Calculated properties

Formula; Space group; Method; Result
FeOSe; P2₁/c; r2SCAN; "elastic modulus c44 30.9 GPa; elastic modulus c55 48.7 GPa; elastic modulus c66 43.7 GPa; elastic modulus c15 -21.0 GPa; elastic modulus c25 -8.2 GPa; elastic modulus c35 -20.8 GPa"
Sc₂Mg₅Zr; Amm2; r2SCAN; "elastic modulus c11 113 GPa; elastic modulus c12 46.5 GPa; elastic modulus c13 0.9 GPa; elastic modulus c22 62.9 GPa; elastic modulus c23 47.0 GPa; elastic modulus c33 113 GPa"
Cr₂Mn₂₁C₆; P1; r2SCAN; "elastic modulus c11 278 GPa; elastic modulus c12 59.4 GPa; elastic modulus c13 61.7 GPa; elastic modulus c22 249 GPa; elastic modulus c23 64.7 GPa; elastic modulus c33 245 GPa"
SrV₂O₄; Pmmn; r²SCAN+U; "elastic modulus c11 259 GPa; elastic modulus c12 52.7 GPa; elastic modulus c13 74.6 GPa; elastic modulus c22 261 GPa; elastic modulus c23 71.3 GPa; elastic modulus c33 221 GPa"
La9Sn3C2; P-3m1; r2SCAN; "elastic modulus c11 86.7 GPa; elastic modulus c12 29.5 GPa; elastic modulus c13 27.3 GPa; elastic modulus c33 92.0 GPa; elastic modulus c44 28.6 GPa; elastic modulus c14 -2.1 GPa"
Zr4Cr; I4/m; r2SCAN; "elastic modulus c11 118 GPa; elastic modulus c12 53.1 GPa; elastic modulus c13 77.9 GPa; elastic modulus c33 121 GPa; elastic modulus c44 41.9 GPa; elastic modulus c66 27.8 GPa"
CuAu-ordered GaAlN₂; P4̄m2; r2SCAN; "elastic modulus c11 406 GPa; elastic modulus c12 49.7 GPa; elastic modulus c13 157 GPa; elastic modulus c33 292 GPa; elastic modulus c44 175 GPa; elastic modulus c66 70.6 GPa"
Ca₃Ir₄Ga₄; I4̄3m; r2SCAN; "elastic modulus c11 176 GPa; elastic modulus c12 89.7 GPa; elastic modulus c44 43.9 GPa"
Cu₃Al; Immm; r2SCAN; "elastic modulus c44 90.8 GPa; elastic modulus c55 95.8 GPa; elastic modulus c66 111 GPa"
Pd₂₅Ge₉; P3̄; r2SCAN; elastic modulus c15 5.0 GPa
Ba₂CrN₃; P1̄; r2SCAN; "elastic modulus c11 116 GPa; elastic modulus c12 48.7 GPa; elastic modulus c13 53.4 GPa; elastic modulus c22 149 GPa; elastic modulus c23 58.5 GPa; elastic modulus c33 157 GPa"
LiPuO₂(AsO₄); P1̄; r2SCAN; "elastic modulus c44 20.7 GPa; elastic modulus c55 43.2 GPa; elastic modulus c66 23.7 GPa; elastic modulus c14 2.3 GPa; elastic modulus c15 -5.1 GPa; elastic modulus c16 -5.5 GPa"